We ran r2SCAN on the neutral Pt vacancy (VPt) in PtLaGe2 [P2_1/m] (32-atom supercell) and found that its average outward relaxation of the first-neighbor shell around the defect is -0.095 Å and its largest host-atom relaxation distance is 0.145 Å. We ran HSE06 on Pb substituting for Ga in GaAl5P4As2 [P3m1] (1 in 4) and found that its calculated largest energy gap near the Fermi level is 1.085 eV and its calculated E_gap (HOMO-LUMO) is 0.000 eV. When the (001) surface of Bi2O2Se [C2/c] (11.5 Å film) is calculated with HISS, the electron affinity is 4.04 eV. When Cu7Co [P2_1/m] is calculated with HSE06, the magnetic moment is 0.25 Bohr magnetons per atom. When the (11-20) face of rhombohedral MnCoLa2O6 (t_film = 5.5 Å) is calculated with r2SCAN, the valence band maximum below the vacuum level is 5.19 eV. When a neutral Sr vacancy (4-fold site) in Sr5Cu3 [Fmmm] (32-atom cell, Cu-rich) is calculated with PET-OMat-S (machine-learned potential), the formation enthalpy is 0.19 eV. When La2PtPd [R-3m] is calculated with HSE06, the calculated Eg is 0.00 eV. We ran sX-LDA on a neutral Y vacancy in BaY2O4 [Cmcm] (28-atom cell) and found that its calculated E_gap (HOMO-LUMO) is 1.772 eV, its net magnetic moment of the simulation cell (spin only) is 3 Bohr magnetons and its largest local spin magnetic moment μ_spin is 0.836 Bohr magnetons. We ran HSEsol on a neutral Si vacancy in TiFeSi [Pnma] (24-atom cell) and found that its electronic density of states near the Fermi level (within about 0.4 eV) is 0.300 states/eV per atom. We ran r2SCAN on the (10-10) face of Pb3ZnCa5 [P6_3/mcm] (t_film = 8.1 Å) and found that its surface energy γ is 0.78 J/m^2. We ran MACE-MPA-0 (machine-learned potential) on the (100) face of Ga2Au3Y [C2/m] (t_film = 7.6 Å) and found that its surface energy γ is 0.93 J/m^2. We ran HISS on the (001) face of MoMg3N4 [C2/m] (t_film = 12.1 Å) and found that its calculated Eg^dir is 3.736 eV. When Sr5O4 [I4/m] is calculated with r2SCAN+D3(BJ)-ATM, the heat of formation is -2.61 eV atom⁻¹. We ran HSE06 on PbSnBeMgAs4 [I-4] and found that its calculated Eg is 0.91 eV. We ran HSE06 on a neutral Sn vacancy (5-fold site) in SnCl2 [C2/m] (27-atom cell, Cl-rich) (remark: doubtful: it includes the strain energy of another functional's geometry) and found that its formation enthalpy is -2.38 eV. When Ru2MnSb [Fm-3m] is calculated with SCAN, the calculated Eg is 0.00 eV.